DFT results

With DFT-LDA, we obtain for tetragonal Zr2Cu2GeSiP2 [No. 115] (remark: doubtful: it includes the strain energy of another functional's geometry) a formation energy of -0.79 eV/atom.